{"compound": "Cu2ScSe3", "space_group": "C2/m", "method": "DFT-r2SCAN", "free path beyond which half of the heat is carried at 300 K by the Boltzmann equation in r2SCAN [nm]": 38.7, "share of the heat-carrying phonons' scattering that is by four-phonon collisions at 300 K by the Boltzmann equation in r2SCAN [%]": 9.7}
{"compound": "monoclinic BaZn2(AsO4)2", "space_group": "P2_1/c", "method": "DFT-r2SCAN", "free path beyond which half of the heat is carried at 300 K by the Boltzmann equation in r2SCAN [nm]": 23.3, "share of the heat-carrying phonons' scattering that is by four-phonon collisions at 300 K by the Boltzmann equation in r2SCAN [%]": 34.0}
{"compound": "tetragonal zinc manganese gallium selenide ZnMnGa4Se8", "space_group": "P-4", "method": "r2SCAN+rVV10", "free path beyond which half of the heat is carried at 300 K by the Boltzmann equation in r2SCAN [nm]": 102.2, "share of the heat-carrying phonons' scattering that is by four-phonon collisions at 300 K by the Boltzmann equation in r2SCAN [%]": 8.0}
{"compound": "tetragonal Y2SiS", "space_group": "I4_1/amd", "method": "DFT-r2SCAN", "free path beyond which half of the heat is carried at 300 K by the Boltzmann equation in r2SCAN [nm]": 54.6, "share of the heat-carrying phonons' scattering that is by four-phonon collisions at 300 K by the Boltzmann equation in r2SCAN [%]": 5.5}
{"compound": "monoclinic manganese platinum selenide MnPt2Se6", "space_group": "C2/m", "method": "r2SCAN+rVV10", "free path beyond which half of the heat is carried at 300 K by the Boltzmann equation in r2SCAN [nm]": 101.8, "share of the heat-carrying phonons' scattering that is by four-phonon collisions at 300 K by the Boltzmann equation in r2SCAN [%]": 5.9}
{"compound": "triclinic VS2Br2", "space_group": "P-1", "method": "r2SCAN+rVV10", "free path beyond which half of the heat is carried at 300 K by the Boltzmann equation in r2SCAN [nm]": 38.5, "share of the heat-carrying phonons' scattering that is by four-phonon collisions at 300 K by the Boltzmann equation in r2SCAN [%]": 4.6, "rise in the lattice thermal conductivity in r2SCAN with dispersion forces at 300 K with one isotope of each element [%]": 0.49}
{"compound": "triclinic copper tungsten oxide Cu4W5O17", "space_group": "P-1", "method": "DFT-r2SCAN", "free path beyond which half of the heat is carried at 300 K by the Boltzmann equation in r2SCAN [nm]": 15.7, "share of the heat-carrying phonons' scattering that is by four-phonon collisions at 300 K by the Boltzmann equation in r2SCAN [%]": 16.3}
{"compound": "tetragonal thorium osmium boride ThOs4B4", "space_group": "P4_2/n", "method": "DFT-r2SCAN", "free path beyond which half of the heat is carried at 300 K by the Boltzmann equation in r2SCAN [nm]": 53.1, "share of the heat-carrying phonons' scattering that is by four-phonon collisions at 300 K by the Boltzmann equation in r2SCAN [%]": 3.6, "rise in the lattice thermal conductivity in r2SCAN at 300 K with one isotope of each element [%]": 2.2}
{"compound": "tetragonal AgIn2AsSe2", "space_group": "I-4m2", "method": "r2SCAN+rVV10", "free path beyond which half of the heat is carried at 300 K by the Boltzmann equation in r2SCAN [nm]": 10.0, "share of the heat-carrying phonons' scattering that is by four-phonon collisions at 300 K by the Boltzmann equation in r2SCAN [%]": 35.7}
{"compound": "monoclinic lead aluminum oxide PbAl4O7", "space_group": "C2/c", "method": "DFT-r2SCAN", "free path beyond which half of the heat is carried at 300 K by the Boltzmann equation in r2SCAN [nm]": 9.2, "mean lattice thermal conductivity with one isotope of each element at 300 K by the Boltzmann equation in r2SCAN [W/(m K)]": 5.02, "share of the heat-carrying phonons' scattering that is by four-phonon collisions at 300 K by the Boltzmann equation in r2SCAN [%]": 10.6}
{"compound": "monoclinic Sc4GeTe4", "space_group": "C2/m", "method": "DFT-r2SCAN", "free path beyond which half of the heat is carried at 300 K by the Boltzmann equation in r2SCAN [nm]": 58.4, "share of the heat-carrying phonons' scattering that is by four-phonon collisions at 300 K by the Boltzmann equation in r2SCAN [%]": 5.0}
{"compound": "tetragonal nickel niobium oxide NiNbO4", "space_group": "I4_1md", "method": "DFT-r2SCAN", "free path beyond which half of the heat is carried at 300 K by the Boltzmann equation in r2SCAN [nm]": 22.5, "share of the heat-carrying phonons' scattering that is by four-phonon collisions at 300 K by the Boltzmann equation in r2SCAN [%]": 9.2}
{"compound": "tetragonal HgSiSb2", "space_group": "I-42d", "method": "r2SCAN+rVV10", "free path beyond which half of the heat is carried at 300 K by the Boltzmann equation in r2SCAN [nm]": 27.5, "share of the heat-carrying phonons' scattering that is by four-phonon collisions at 300 K by the Boltzmann equation in r2SCAN [%]": 28.2}
{"compound": "rhombohedral manganese iron sulfide Mn3FeS6", "space_group": "R-3", "method": "DFT-r2SCAN", "free path beyond which half of the heat is carried at 300 K by the Boltzmann equation in r2SCAN [nm]": 17.4, "share of the heat-carrying phonons' scattering that is by four-phonon collisions in r2SCAN at 300 K [%]": 5.31}
{"compound": "tetragonal AgZn2InPo4", "space_group": "I-42m", "method": "DFT-r2SCAN", "free path beyond which half of the heat is carried at 300 K by the Boltzmann equation in r2SCAN [nm]": 72.8, "share of the heat-carrying phonons' scattering that is by four-phonon collisions at 300 K by the Boltzmann equation in r2SCAN [%]": 30.5}
{"compound": "monoclinic Gd3SbO3", "space_group": "C2/m", "method": "DFT-r2SCAN", "free path beyond which half of the heat is carried at 300 K by the Boltzmann equation in r2SCAN [nm]": 23.6, "share of the heat-carrying phonons' scattering that is by four-phonon collisions at 300 K by the Boltzmann equation in r2SCAN [%]": 11.1}
{"compound": "hexagonal scandium indium nitride Sc3InN2", "space_group": "P6_3/mmc", "method": "DFT-r2SCAN", "free path beyond which half of the heat is carried at 300 K by the Boltzmann equation in r2SCAN [nm]": 27.9, "share of the heat-carrying phonons' scattering that is by four-phonon collisions at 300 K by the Boltzmann equation in r2SCAN [%]": 5.9}
{"compound": "Gd3AuO6", "space_group": "P-1", "method": "DFT-r2SCAN", "free path beyond which half of the heat is carried at 300 K by the Boltzmann equation in r2SCAN [nm]": 112.5, "share of the heat-carrying phonons' scattering that is by four-phonon collisions at 300 K by the Boltzmann equation in r2SCAN [%]": 6.8}
{"compound": "orthorhombic calcium tin oxide CaSn2O3", "space_group": "Pnma", "method": "r2SCAN+rVV10", "free path beyond which half of the heat is carried at 300 K by the Boltzmann equation in r2SCAN [nm]": 71.9, "share of the heat-carrying phonons' scattering that is by four-phonon collisions at 300 K by the Boltzmann equation in r2SCAN [%]": 7.0}
{"compound": "triclinic In5SnAs3Te", "space_group": "P1", "method": "r2SCAN+rVV10", "free path beyond which half of the heat is carried at 300 K by the Boltzmann equation in r2SCAN [nm]": 173.6, "share of the heat-carrying phonons' scattering that is by four-phonon collisions at 300 K by the Boltzmann equation in r2SCAN [%]": 16.7}
{"compound": "orthorhombic cesium neodymium manganese sulfide CsNdMnS3", "space_group": "Cmcm", "method": "r2SCAN+rVV10", "free path beyond which half of the heat is carried at 300 K by the Boltzmann equation in r2SCAN [nm]": 11.3, "share of the heat-carrying phonons' scattering that is by four-phonon collisions at 300 K by the Boltzmann equation in r2SCAN [%]": 13.6}
{"compound": "tetragonal silver gallium aluminum sulfide AgGaAl4S8", "space_group": "P-42m", "method": "DFT-r2SCAN", "free path beyond which half of the heat is carried at 300 K by the Boltzmann equation in r2SCAN [nm]": 16.6, "mean lattice thermal conductivity with one isotope of each element at 300 K by the Boltzmann equation in r2SCAN [W/(m K)]": 3.62, "share of the heat-carrying phonons' scattering that is by four-phonon collisions at 300 K by the Boltzmann equation in r2SCAN [%]": 13.4}
{"compound": "tetragonal cadmium manganese aluminum sulfide CdMnAl4S8", "space_group": "P-4", "method": "r2SCAN+rVV10", "free path beyond which half of the heat is carried at 300 K by the Boltzmann equation in r2SCAN [nm]": 131.2, "share of the heat-carrying phonons' scattering that is by four-phonon collisions at 300 K by the Boltzmann equation in r2SCAN [%]": 9.0}
{"compound": "monoclinic barium pentatitanate", "space_group": "P2_1/c", "method": "DFT-r2SCAN", "free path beyond which half of the heat is carried at 300 K by the Boltzmann equation in r2SCAN [nm]": 19.8, "share of the heat-carrying phonons' scattering that is by four-phonon collisions at 300 K by the Boltzmann equation in r2SCAN [%]": 9.3}